{"compound": "low-density a-InGaZnO₄ model with ρ = 4.75 g·cm⁻³", "system": "O atom (neighbours Zn at 1.84 Å (which has 3 O), Zn at 1.90 Å (4 O), In at 2.07 Å (6 O)), melt-quench model no. 3, without defects, 1 eV smearing, energy calibration from the experimental ZnO peak position", "method": "r2SCAN with half a core hole", "remark": "such values missed their lab check; a learned potential made the glass", "onset of the O K-edge absorption (where the cross-section reaches 0.25 Mb) [eV]": 531.77, "centroid of the O K-edge absorption (over 528 to 548 eV) [eV]": 538.80, "peak energy of the O K-edge absorption (1st of 3 peaks) [eV]": 533.9, "peak energy of the O K-edge absorption (2nd of 3 peaks) [eV]": 537.9, "peak energy of the O K-edge absorption (3rd of 3 peaks) [eV]": 541.6}